First-principles data

compound & symmetry & theory & theoretical VBM–CBM gap [eV] & lab value \\
\hline
LiLaTi$_2$O$_6$ & R3, no. 146 & HSE & 4.21 & - \\
LiAuAs$_2$I$_8$ & P1, no. 1 & HSE & 2.81 & - \\
Zn$_2$BeTe$_3$ & Imm2, no. 44 & HSE & 2.78 & - \\
RhSbAs & P21/c & r²SCAN & 0.00 & band gap = 0.4 eV (ceramic, 300 to 500 K, approximate thermal gap, sintered sample, resistivity vs temperature) \\
CaZn(SeCN)$_4$ & P$\bar{1}$, no. 2 & HSE & 4.32 & - \\
aluminum nitride (AlN) & - & GW (G0W0@r²SCAN) & 6.36 & band gap = 6.2 eV (2H, 300 K) \\
alpha-tantalum oxyphosphate & - & HSE & 5.55 & - \\
CaMgPd$_2$H$_6$ & Fm$\bar{3}$m, no. 225 & GGA-PBEsol & 0.00 & - \\
LiBeSi & P4/nmm & GGA-PBEsol & 0.00 & - \\
Ba4As2O & I4mm & HSE & 1.23 & - \\
CaGa$_3$ & I4$_1$/amd, no. 141 & r²SCAN+rVV10 & 0.00 & - \\
Ra$_2$Ba$_2$Hg & Immm, no. 71 & r²SCAN+rVV10 & 0.00 & - \\
CsHgCl$_3$ & P4/mmm, no. 123 & HSE & 2.91 & - \\
KSnH3 & Cm & HSE & 2.77 & - \\
ordered K$_{0.5}$Li$_{1.5}$Se & C2/m, no. 12 & r²SCAN+rVV10 & 3.16 & - \\
Ba$_2$(NO$_3$)(OH)$_3$ & P$\bar{6}$2m, no. 189 & r²SCAN & 3.24 & - \\
magnesium bromide (MgBr$_2$) & P$\bar{3}$m1, no. 164 & optB86b-vdW & 4.23 & band gap = 8.2 eV \\
bismuth selenochloride (BiSeCl) & Pnma, no. 62 & HSE & 2.18 & - \\
cubic double perovskite barium zinc tungstate & - & r²SCAN & 3.43 & - \\
RbSeH & P4/nmm, no. 129 & r²SCAN+rVV10 & 2.47 & - \\
potassium silanide (KSiH$_3$) & R3m, no. 160 & r²SCAN & 2.90 & - \\
RbKBr2 & Fm-3m & HSE & 5.34 & - \\
Li$_5$Sc$_2$TaO$_8$ & C2, no. 5 & HSE & 5.24 & - \\
KNH2 & P21/m & HSE & 3.58 & - \\